With DFT (r2SCAN), we obtain for Sr<sub>3</sub>Rh<sub>4</sub>Ga<sub>4</sub> (#217) an electrons per atom (filled shells, Rh 4d) of 8.5, a band centre from the Fermi level (filled shells, Rh 4d) of -2.36 eV, an electrons per atom (filled shells, Ga 4s) of 1.4, a band centre from the Fermi level (filled shells, Ga 4s) of -6.46 eV, an electrons per atom (filled shells, Ga 4p) of 2.3 and a band centre from the Fermi level (filled shells, Ga 4p) of -2.36 eV.

Calculations on GdNi4Si (Cmmm) with DFT (r2SCAN) yield an electrons per atom (filled shells, Si 3p) of 3.1 and a band centre from the Fermi level (filled shells, Si 3p) of -4.34 eV.

Calculations on Sc<sub>3</sub>Co<sub>6</sub>Si<sub>2</sub> (#229) with DFT (r2SCAN) yield an electrons per atom (filled shells, Sc 3d) of 1.9, a band centre from the Fermi level (filled shells, Sc 3d) of -2.14 eV, an electrons per atom (filled shells, Co 3d) of 7.8, a band centre from the Fermi level (filled shells, Co 3d) of -2.49 eV, an electrons per atom (filled shells, Si 3p) of 3.3 and a band centre from the Fermi level (filled shells, Si 3p) of -4.05 eV.

With DFT (r2SCAN), we obtain for Ba<sub>2</sub>(CO<sub>3</sub>)F<sub>2</sub> (#60) an electrons per atom (filled shells, Ba 5p) of 5.9, a band centre from the valence band top (filled shells, Ba 5p) of -10.38 eV, an electrons per atom (filled shells, C 2p) of 1.4, a band centre from the valence band top (filled shells, C 2p) of -5.60 eV, an electrons per atom (filled shells, O 2p) of 4.9 and a band centre from the valence band top (filled shells, O 2p) of -2.79 eV.

With DFT (r2SCAN), we obtain for Sc<sub>4</sub>HfAg<sub>3</sub> (#123) an electrons per atom (filled shells, Sc 3d) of 1.8, a band centre from the Fermi level (filled shells, Sc 3d) of -1.44 eV, an electrons per atom (filled shells, Hf 5d) of 3.2, a band centre from the Fermi level (filled shells, Hf 5d) of -1.00 eV, an electrons per atom (filled shells, Ag 4d) of 9.7 and a band centre from the Fermi level (filled shells, Ag 4d) of -5.32 eV.

Calculations on Sn4Bi2P (R-3m) with r2SCAN+rVV10 yield an electrons per atom (filled shells, Bi 6p) of 3.2, a band centre from the Fermi level (filled shells, Bi 6p) of -2.69 eV, an electrons per atom (filled shells, P 3p) of 3.6 and a band centre from the Fermi level (filled shells, P 3p) of -3.44 eV.

With DFT (r2SCAN), we obtain for Na<sub>2</sub>GaAs<sub>2</sub> (#12) an electrons per atom (filled shells, Ga 4s) of 1.1, a band centre from the Fermi level (filled shells, Ga 4s) of -7.26 eV, an electrons per atom (filled shells, Ga 4p) of 1.9, an electrons per atom (filled shells, As 4s) of 1.6, a band centre from the Fermi level (filled shells, As 4s) of -10.93 eV and an electrons per atom (filled shells, As 4p) of 4.0.

Calculations on C12H14Br2CuN2 (P21/c) with r2SCAN+rVV10 yield an electrons per atom (filled shells, C 2p) of 2.9, a band centre from the valence band top (filled shells, C 2p) of -5.42 eV, an electrons per atom (filled shells, Br 4p) of 5.6 and a band centre from the valence band top (filled shells, Br 4p) of -1.43 eV.

Calculations on Na<sub>2</sub>AgAcCl<sub>6</sub> (#146) with r2SCAN+rVV10 yield an electrons per atom (filled shells, Ag 4d) of 9.9, a band centre from the valence band top (filled shells, Ag 4d) of -1.19 eV, an electrons per atom (filled shells, Ac 6d) of 1.6, an electrons per atom (filled shells, Ac 5f) of 0.4, a band centre from the valence band top (filled shells, Ac 5f) of -2.03 eV and an electrons per atom (filled shells, Cl 3p) of 5.5.

Calculations on Sr<sub>3</sub>Pt<sub>2</sub>Au (#65) with DFT (r2SCAN) yield an electrons per atom (filled shells, Pt 5d) of 9.6, a band centre from the Fermi level (filled shells, Pt 5d) of -2.57 eV, an electrons per atom (filled shells, Au 5d) of 9.9 and a band centre from the Fermi level (filled shells, Au 5d) of -4.76 eV.

With DFT (r2SCAN), we obtain for MnCoRhZn (F-43m) an electrons per atom (filled shells, Zn 3d) of 10 and a band centre from the Fermi level (filled shells, Zn 3d) of -6.98 eV.

With r2SCAN+rVV10, we obtain for CoPtSb<sub>6</sub> (#12) an electrons per atom (filled shells, Sb 5p) of 3.3 and a band centre from the Fermi level (filled shells, Sb 5p) of -3.90 eV.

With r2SCAN+rVV10, we obtain for C<sub>16</sub>H<sub>16</sub>BeN<sub>2</sub>O<sub>3</sub> (#2) an electrons per atom (filled shells, N 2p) of 3.4, a band centre from the valence band top (filled shells, N 2p) of -4.67 eV, an electrons per atom (filled shells, H 1s) of 0.7, a band centre from the valence band top (filled shells, H 1s) of -5.92 eV, an electrons per atom (filled shells, C 2p) of 2.8 and a band centre from the valence band top (filled shells, C 2p) of -5.09 eV.

Calculations on Y2HfRh2 (P4/mbm) with DFT (r2SCAN) yield an electrons per atom (filled shells, Y 4d) of 2.0, a band centre from the Fermi level (filled shells, Y 4d) of -2.32 eV, an electrons per atom (filled shells, Hf 5d) of 2.8, a band centre from the Fermi level (filled shells, Hf 5d) of -2.16 eV, an electrons per atom (filled shells, Rh 4d) of 8.4 and a band centre from the Fermi level (filled shells, Rh 4d) of -2.75 eV.

With DFT (r2SCAN), we obtain for Fe<sub>3</sub>Pt<sub>4</sub>Ga (#47) an electrons per atom (filled shells, Fe 3d) of 6.5, a band centre from the Fermi level (filled shells, Fe 3d) of -3.50 eV, an electrons per atom (filled shells, Pt 5d) of 9.0, a band centre from the Fermi level (filled shells, Pt 5d) of -3.94 eV, an electrons per atom (filled shells, Ga 4s) of 1.3 and a band centre from the Fermi level (filled shells, Ga 4s) of -7.38 eV.

Calculations on RbTlCo<sub>2</sub>Br<sub>8</sub> (#2) with r2SCAN+U+rVV10 yield an electrons per atom (filled shells, Rb 4p) of 6.0, a band centre from the valence band top (filled shells, Rb 4p) of -9.59 eV, an electrons per atom (filled shells, Tl 6s) of 1.9, a band centre from the valence band top (filled shells, Tl 6s) of -3.29 eV, an electrons per atom (filled shells, Tl 6p) of 0.8 and an electrons per atom (filled shells, Co 3d) of 7.1.

Calculations on Cs<sub>8</sub>Au<sub>3</sub>Cl<sub>4</sub>F (#166) with r2SCAN+rVV10 yield an electrons per atom (filled shells, F 2p) of 5.8 and a band centre from the valence band top (filled shells, F 2p) of -1.70 eV.

With DFT (r2SCAN), we obtain for NiIn<sub>3</sub> (#63) an electrons per atom (filled shells, Ni 3d) of 8.9, a band centre from the Fermi level (filled shells, Ni 3d) of -1.84 eV, an electrons per atom (filled shells, In 5s) of 1.1, a band centre from the Fermi level (filled shells, In 5s) of -5.41 eV, an electrons per atom (filled shells, In 5p) of 2.0 and a band centre from the Fermi level (filled shells, In 5p) of -3.77 eV.

With DFT (r2SCAN), we obtain for Zr<sub>2</sub>Ni<sub>2</sub>AlSb (#122) an electrons per atom (filled shells, Zr 4d) of 3.1, a band centre from the valence band top (filled shells, Zr 4d) of -1.89 eV, an electrons per atom (filled shells, Ni 3d) of 8.8, a band centre from the valence band top (filled shells, Ni 3d) of -1.96 eV, an electrons per atom (filled shells, Al 3p) of 2.5 and a band centre from the valence band top (filled shells, Al 3p) of -1.67 eV.

Calculations on CaAgAu (#44) with DFT (r2SCAN) yield an electrons per atom (filled shells, Ag 4d) of 9.9, a band centre from the Fermi level (filled shells, Ag 4d) of -4.99 eV, an electrons per atom (filled shells, Au 5d) of 9.8 and a band centre from the Fermi level (filled shells, Au 5d) of -4.54 eV.

Calculations on Ba<sub>3</sub>Pd<sub>7</sub>Cu<sub>2</sub> (#166) with DFT (r2SCAN) yield an electrons per atom (filled shells, Ba 5p) of 5.9, a band centre from the Fermi level (filled shells, Ba 5p) of -13.54 eV, an electrons per atom (filled shells, Pd 4d) of 9.5, a band centre from the Fermi level (filled shells, Pd 4d) of -2.53 eV, an electrons per atom (filled shells, Cu 3d) of 9.8 and a band centre from the Fermi level (filled shells, Cu 3d) of -2.27 eV.

With DFT (r2SCAN), we obtain for K<sub>2</sub>AcReN<sub>4</sub> (#82) an electrons per atom (filled shells, Re 5d) of 4.5, a band centre from the valence band top (filled shells, Re 5d) of -3.91 eV, an electrons per atom (filled shells, N 2p) of 4.1 and a band centre from the valence band top (filled shells, N 2p) of -1.92 eV.

Calculations on La<sub>5</sub>Pd<sub>2</sub>Ge (#140) with DFT (r2SCAN) yield an electrons per atom (filled shells, Ge 4s) of 1.4, a band centre from the Fermi level (filled shells, Ge 4s) of -8.01 eV, an electrons per atom (filled shells, Ge 4p) of 3.0 and a band centre from the Fermi level (filled shells, Ge 4p) of -1.83 eV.

Calculations on ZrSb(PO<sub>4</sub>)<sub>3</sub> (#161) with DFT (r2SCAN) yield an electrons per atom (filled shells, Zr 4d) of 1.7, a band centre from the valence band top (filled shells, Zr 4d) of -3.87 eV, an electrons per atom (filled shells, Sb 5s) of 0.6, a band centre from the valence band top (filled shells, Sb 5s) of -10.37 eV, an electrons per atom (filled shells, Sb 5p) of 1.1 and a band centre from the valence band top (filled shells, Sb 5p) of -6.92 eV.

Calculations on MgAgAl3 (P21/m) with DFT (r2SCAN) yield an electrons per atom (filled shells, Ag 4d) of 9.7, a band centre from the Fermi level (filled shells, Ag 4d) of -6.32 eV, an electrons per atom (filled shells, Al 3p) of 2.4 and a band centre from the Fermi level (filled shells, Al 3p) of -3.95 eV.

With DFT (r2SCAN), we obtain for Ga3Sn (Cmcm) an electrons per atom (filled shells, Sn 5p) of 2.1 and a band centre from the Fermi level (filled shells, Sn 5p) of -3.57 eV.

Calculations on VRuGe (P-3m1) with DFT (r2SCAN) yield an electrons per atom (filled shells, Ge 4p) of 2.9 and a band centre from the Fermi level (filled shells, Ge 4p) of -4.57 eV.

With DFT (r2SCAN), we obtain for Rb<sub>3</sub>NdAc<sub>2</sub>O<sub>6</sub> (#12) an electrons per atom (filled shells, Ac 5f) of 0.5, a band centre from the valence band top (filled shells, Ac 5f) of -0.93 eV, an electrons per atom (filled shells, O 2p) of 5.0 and a band centre from the valence band top (filled shells, O 2p) of -0.97 eV.

Calculations on La2Au4ZnGa3 (P-4m2) with DFT (r2SCAN) yield an electrons per atom (filled shells, Zn 3d) of 10, a band centre from the Fermi level (filled shells, Zn 3d) of -7.44 eV, an electrons per atom (filled shells, Ga 4s) of 1.3, a band centre from the Fermi level (filled shells, Ga 4s) of -6.58 eV, an electrons per atom (filled shells, Ga 4p) of 2.5 and a band centre from the Fermi level (filled shells, Ga 4p) of -2.92 eV.

With DFT (r2SCAN), we obtain for Ti<sub>5</sub>TaOs<sub>4</sub> (#123) an electrons per atom (filled shells, Ti 3d) of 2.8, a band centre from the Fermi level (filled shells, Ti 3d) of -2.49 eV, an electrons per atom (filled shells, Ta 5d) of 4.2, a band centre from the Fermi level (filled shells, Ta 5d) of -1.73 eV, an electrons per atom (filled shells, Os 5d) of 7.0 and a band centre from the Fermi level (filled shells, Os 5d) of -3.03 eV.

With DFT (r2SCAN), we obtain for K2PbTeO6 (R3) an electrons per atom (filled shells, Te 5s) of 0.8, a band centre from the valence band top (filled shells, Te 5s) of -8.89 eV, an electrons per atom (filled shells, Te 5p) of 1.3, a band centre from the valence band top (filled shells, Te 5p) of -4.48 eV, an electrons per atom (filled shells, O 2p) of 5.0 and a band centre from the valence band top (filled shells, O 2p) of -1.72 eV.

Calculations on La<sub>3</sub>Co<sub>2</sub>Si<sub>4</sub> (#12) with DFT (r2SCAN) yield an electrons per atom (filled shells, Si 3p) of 2.8 and a band centre from the Fermi level (filled shells, Si 3p) of -2.78 eV.